{"compound": "amorphous In-Zn oxide (In:Zn = 5:1)", "system": "H on metal at interstitial H (charge -1)", "method": "LAK on r2SCAN geometries", "remark": "such values missed their lab check, which had only other elements; a learned potential made the glass; some sites aren't minima in HSE06; some sites include a lasting rearrangement of the glass; most sites probably have a lower form", "mean ²H abs(C_Q), 4 sites bonded to 1 In and 1 Zn [MHz]": 0.053}
{"compound": "amorphous 5:1:6 indium-gallium-zinc oxide", "system": "hydroxyl's H at an O vacancy holding two H (charge +2)", "method": "HSE06 on r2SCAN geometries", "remark": "such values missed their lab check, which had only other elements; a learned potential made the glass; some sites include a lasting rearrangement of the glass", "arithmetic mean of the ²H C_Q magnitudes at 7 sites [MHz]": 0.201, "²H C_Q magnitude (min. of 7 sites) [MHz]": 0.112, "highest absolute value of C_Q(²H) across 7 sites [MHz]": 0.285, "²H NQCC (C_Q) magnitude scatter (1σ, N = 7 sites) [MHz]": 0.064}
{"compound": "a-InGaZnO4 obtained at a quenching rate of 270 K ps⁻¹", "system": "hydroxyl's H at interstitial H (charge +1)", "method": "LAK on r2SCAN geometries", "remark": "such values missed their lab check, which had only other elements; a learned potential made the glass; some sites include a lasting rearrangement of the glass", "²H C_Q magnitude (mean of the 6 sites on O bonded to 1 In and 2 Zn) [MHz]": 0.246}
{"compound": "amorphous oxide of In and Ga in the atomic ratio 1:2", "system": "H on metal at an O vacancy holding two H (charge 0)", "method": "DFT-r2SCAN", "remark": "such values missed their lab check, which had only other elements; a learned potential made the glass; some sites include a lasting rearrangement of the glass", "arithmetic mean of the ²H C_Q magnitudes at 16 sites [MHz]": 0.076, "²H C_Q magnitude (min. of 16 sites) [MHz]": 0.028, "highest absolute value of C_Q(²H) across 16 sites [MHz]": 0.097, "²H NQCC (C_Q) magnitude scatter (1σ, N = 16 sites) [MHz]": 0.015, "mean abs(C_Q) of ²H over 9 sites coordinated by 1 Ga [MHz]": 0.077, "mean abs(C_Q) of ²H over 4 sites coordinated by 2 Ga [MHz]": 0.085}
{"compound": "amorphous In-Ga-Zn oxide (In:Ga:Zn = 2:3:1)", "system": "H on metal at interstitial H (charge -1)", "method": "DFT-r2SCAN", "remark": "such values missed their lab check, which had only other elements; a learned potential made the glass; some sites aren't minima in HSE06; some sites include a lasting rearrangement of the glass; most sites probably have a lower form", "mean abs(C_Q) of ²H over 6 sites coordinated by 2 In [MHz]": 0.055, "mean ²H abs(C_Q), 9 sites bonded to 1 In and 1 Ga [MHz]": 0.062}
{"compound": "amorphous 1:1:2 indium-gallium-zinc oxide", "system": "H on metal at an O vacancy holding one H (charge +1)", "method": "LAK on r2SCAN geometries", "remark": "such values missed their lab check, which had only other elements; a learned potential made the glass; some sites include a lasting rearrangement of the glass", "arithmetic mean of the ²H C_Q magnitudes at 24 sites [MHz]": 0.057, "²H C_Q magnitude (min. of 24 sites) [MHz]": 0.035, "highest absolute value of C_Q(²H) across 24 sites [MHz]": 0.085, "²H NQCC (C_Q) magnitude scatter (1σ, N = 24 sites) [MHz]": 0.015, "mean ²H abs(C_Q), 5 sites bonded to 1 Ga and 1 Zn [MHz]": 0.070, "mean ²H abs(C_Q), 6 sites bonded to 1 In and 1 Zn [MHz]": 0.046}
{"compound": "amorphous oxide of In and Zn in the atomic ratio 1:3", "system": "H on metal at an O vacancy holding two H (charge 0)", "method": "DFT-r2SCAN", "remark": "such values missed their lab check, which had only other elements; a learned potential made the glass; some sites include a lasting rearrangement of the glass", "arithmetic mean of the ²H C_Q magnitudes at 14 sites [MHz]": 0.060, "²H C_Q magnitude (min. of 14 sites) [MHz]": 0.030, "highest absolute value of C_Q(²H) across 14 sites [MHz]": 0.076, "²H NQCC (C_Q) magnitude scatter (1σ, N = 14 sites) [MHz]": 0.014, "mean ²H abs(C_Q), 4 sites bonded to 1 In and 1 Zn [MHz]": 0.066, "mean abs(C_Q) of ²H over 6 sites coordinated by 2 Zn [MHz]": 0.057}
{"compound": "amorphous 3:1:1 indium-gallium-zinc oxide", "system": "hydroxyl's H at an O vacancy holding two H (charge +2)", "method": "DFT-r2SCAN", "remark": "such values missed their lab check, which had only other elements; a learned potential made the glass; some sites include a lasting rearrangement of the glass", "arithmetic mean of the ²H C_Q magnitudes at 8 sites [MHz]": 0.244, "²H C_Q magnitude (min. of 8 sites) [MHz]": 0.204, "highest absolute value of C_Q(²H) across 8 sites [MHz]": 0.286, "²H NQCC (C_Q) magnitude scatter (1σ, N = 8 sites) [MHz]": 0.032}
{"compound": "amorphous oxide of Ga and Zn in the atomic ratio 1:2", "system": "hydroxyl's H at interstitial H (charge -1; with two electrons trapped on metals)", "method": "LAK on r2SCAN geometries", "remark": "such values missed their lab check, which had only other elements; a learned potential made the glass; some sites may ionize in a larger cell; some sites aren't minima in HSE06; most sites include a lasting rearrangement of the glass; most sites are probably less stable than at charge +1", "arithmetic mean of the ²H C_Q magnitudes at 32 sites [MHz]": 0.238, "²H C_Q magnitude (min. of 32 sites) [MHz]": 0.112, "highest absolute value of C_Q(²H) across 32 sites [MHz]": 0.303, "²H NQCC (C_Q) magnitude scatter (1σ, N = 32 sites) [MHz]": 0.059, "mean abs(C_Q) of ²H over 3 sites where the attached O is coordinated by 2 Ga [MHz]": 0.214, "²H C_Q magnitude (mean of the 5 sites on O bonded to 1 Ga and 1 Zn) [MHz]": 0.255}
{"compound": "amorphous Ga-Zn oxide (Ga:Zn = 1:5)", "system": "hydroxyl's H at interstitial H (charge -1; with two electrons trapped on metals)", "method": "LAK on r2SCAN geometries", "remark": "such values missed their lab check, which had only other elements; a learned potential made the glass; some sites may ionize in a larger cell; most sites include a lasting rearrangement of the glass; most sites are probably less stable than at charge +1", "mean abs(C_Q) of ²H over 20 sites where the attached O is coordinated by 3 Zn [MHz]": 0.242}
{"compound": "amorphous In-Ga oxide (In:Ga = 1:1)", "system": "H on metal at interstitial H (charge -1)", "method": "LAK on r2SCAN geometries", "remark": "such values missed their lab check, which had only other elements; a learned potential made the glass; some sites include a lasting rearrangement of the glass; most sites probably have a lower form", "arithmetic mean of the ²H C_Q magnitudes at 32 sites [MHz]": 0.072, "²H C_Q magnitude (min. of 32 sites) [MHz]": 0.033, "highest absolute value of C_Q(²H) across 32 sites [MHz]": 0.109, "²H NQCC (C_Q) magnitude scatter (1σ, N = 32 sites) [MHz]": 0.022, "mean abs(C_Q) of ²H over 3 sites coordinated by 2 Ga [MHz]": 0.074, "mean abs(C_Q) of ²H over 4 sites coordinated by 1 In [MHz]": 0.059}